Simulation summary

## GaN(0001)-(2×2)-Ga_ad, clean surface, reaction GaCl3(g) → GaCl2* + Cl* (dissociative adsorption; GaCl2 goes to the Ga adatom and Cl to the Ga rest atom) at an adatom and the nearest rest atom (bare Ga and bare Ga), cell cross-section 1.05 nm² parallel to the surface
transition-state theory on r²SCAN+rVV10 results
remark: this method missed its lab check on barriers; the saddle may be that of another motion
log10 of the rate constant in s⁻¹ from the adsorbed state at 700 °C: 9.9
log10 of the rate constant in s⁻¹ from the adsorbed state at 900 °C: 10.4
log10 of the rate constant in s⁻¹ from the adsorbed state at 1100 °C: 10.7